First-principles data

Compound & Symmetry & System & Functional & Remark & Highest zone-center phonon [cm⁻¹] \\
\hline
Ta$_{3}$HfC$_{4}$ & Pmmm & - & PET-MAD-S 1.6 (machine-learned potential) & without LO-TO splitting & 639 \\
BeZnSe2 & Pmc21 & - & GGA-PBEsol & without LO-TO splitting & 524 \\
Ca4In & I4/m & - & GGA-PBEsol & without LO-TO splitting & 165 \\
ordered CaMgAu$_{2}$Al$_{0.5}$Ga$_{0.5}$ & C222 & -1.5% biaxial strain in the (010) plane & PET-OMat-S (machine-learned potential) & without LO-TO splitting & 305 \\